* LaGa2 (I41/amd): r2SCAN net magnetic moment μ 0.00 μB/atom
* Na2CoIrS4 (P2/m), (001) slab, nonmagnetic calculation: r2SCAN+rVV10 surface formation energy 0.81 J/m²
* chalcopyrite-type CuPN2: r2SCAN electronic contribution to the dielectric constant from r2SCAN 5.99
* FrHf2N3 (P-3m1), (0001) slab, different surface termination: r2SCAN+rVV10 (remark: may be polar) surface formation energy 1.95 J/m²
* HgCd2F6 (P-3m1): r2SCAN+rVV10 ρ_calc 7.50 g/cc, energy above the lowest-energy combination of other phases 2 meV/atom, cohesion energy 3.17 eV per atom
* three-coordinated vacancy in the polar phase of HfO2 (Δμ(O) = −1.5 eV): VASP (PBEsol, Makov-Payne) relaxation energy E_rel of the first electron 1.01 eV, optical ionization energy of the first trapped electron 2.86 eV, U_eff 0.431 eV, binding energy (BE) 0.000 eV
* SrLaAl6 (P4/nmm): r2SCAN ρ_calc 3.51 g/cc, energy above the lowest-energy combination of other phases 43 meV/atom, cohesion energy 3.74 eV per atom, DOS at the Fermi level 0.33 per eV per atom
* BaLaAl4H (P3m1): r2SCAN net magnetic moment μ 0.00 μB/atom
* Pt5Sn (P-62m): r2SCAN net magnetic moment μ 0.00 μB/atom
* IrBe2B2 (I4/mmm): PBE net magnetic moment μ 0.00 μB/atom
* CsCl-type LiPd: r2SCAN net magnetic moment μ 0.00 μB/atom
* Y2Ru2Rh3B4 (Fmmm): r2SCAN net magnetic moment μ 0.00 μB/atom